a mean-field microkinetic model on RPBE//rev-vdW-DF2 (worse than guessing on published processes) gives thermal ALD of ScSi on Sc/Si-terminated ScSi(010) (axes c < a < b) from Sc(N(CH3)2)3, then SiH2I2 (doses: 10 Pa for 2 s then 100 Pa for 10 s, with 5 s purges) (remark: this model missed its lab check; the model has no silicide that is richer in Si; growth from the precursor alone may be false; the model has no sink for the precursor's carbon, so any that stays limits growth; some by-products' volatility is assumed; saturation is unsure, as dense layers rebuild the surface; no growth of ScSi, with solid SiC favoured; that may be false, as this functional puts deposition too far uphill) a net Sc atom uptake per ALD cycle at 100 °C of 0.00 atoms/nm² and a net Sc atom uptake per ALD cycle at 300 °C of 0.00 atoms/nm².